First-principles data

| Compound | Space group | Theory | Result |
|---|---|---|---|
| Sn2Cs4Te7 | C2/c, No. 15 | r²SCAN+rVV10 | formation energy per atom -0.82 eV per atom |
| MoRb2S3 | P-1, No. 2 | r²SCAN+rVV10 | Rb 4p PDOS per atom integrated over occupied states 6.0; mean energy of the filled rubidium 4p states measured from the valence band edge -11.76 eV; Mo 4d PDOS per atom integrated over occupied states 5.0; mean energy of the filled molybdenum 4d states measured from the valence band edge -3.74 eV; S 3p PDOS per atom integrated over occupied states 4.7; mean energy of the filled sulfur 3p states measured from the valence band edge -3.53 eV |
| NbScAs2 | R3m, No. 160 | r²SCAN | L* (CIELAB colour) 73; color coordinate a* -1; CIE 1976 b* coordinate 4; CIELAB chroma C* 5 |
| La4GeBi | C2/c, No. 15 | r²SCAN | mean Bader basin volume V_Bader of La 30.8 Å³; mean Bader basin volume V_Bader of Ge 29.6 Å³; mean Bader basin volume V_Bader of Bi 43.8 Å³ |
| NiY2N2 | I4/mmm, No. 139 | r²SCAN | elastic constant C11 294 GPa; elastic constant C12 84.1 GPa; elastic constant C13 73.4 GPa; elastic constant C33 333 GPa; elastic constant C44 64.0 GPa; elastic constant C66 118 GPa |
| ordered AgGaTe1.5S0.5 | C2, No. 5 | r²SCAN+rVV10 | bulk modulus under hydrostatic loading 47.5 GPa |
| GaZn2NiSc4 | R-3m, No. 166 | r²SCAN | mean imaginary part of the interband dielectric function from 800 to 2500 nm 19 |
| GaAg4Ca | F-43m, No. 216 | r²SCAN | Ag–Ag nearest-neighbor distance 2.76 Å; nearest-neighbour Ag–Ga distance 3.24 Å; nearest-neighbour Ca–Ag distance 3.24 Å |
| ScLaSi3 | Cmcm, No. 63 | r²SCAN | principal component of the electric field gradient at the lanthanum site -3.88 ×10²¹ V/m²; EFG asymmetry (La) 0.21; modulus of the lanthanum nuclear quadrupole coupling e²Qq/h 19.3 MHz; highest pure quadrupole resonance frequency of lanthanum 4.12 MHz; principal component of the electric field gradient at the scandium site -1.50 ×10²¹ V/m²; EFG asymmetry (Sc) 0.48 |
| Ir5LaP2 | Immm, No. 71 | r²SCAN | formation energy per atom -0.73 eV per atom |
| CdYNa2F8 | Pmmm, No. 47 | r²SCAN | calculated energy gap 0.00 eV |
| Mn2BaN3 | Cmcm, No. 63 | r²SCAN | formation energy per atom -0.60 eV per atom |